Simulation summary

| Crystal | Theory | Remark | Energy of reaction with all species adsorbed separately [eV] |
|---|---|---|---|
| PtSi(011) surface reaction cyclo[CH2CHCHCHCH2CHCHCH]* → cyclo[CH2CHCHCHCHCHCHCH]* + H* (silicon termination, unit cell with b < a < c) | optB88-vdW//rev-vdW-DF2 | not checked against measurements | 0.13 |